Pd2SiGe2 (space group Cm); GGA-PBEsol; bulk elastic modulus: 112 GPa